Simulation summary

HSE06 hybrid DFT run on orthorhombic Cs₂AsNO₆ (Pmm2, #25) (remark: doubtful: it includes the strain energy of another functional's geometry) finished: energy of mixing ΔE_mix (reference states: CsNO₃ and CsAsO₃, both in space group Pmmn) = 22.66 meV per atom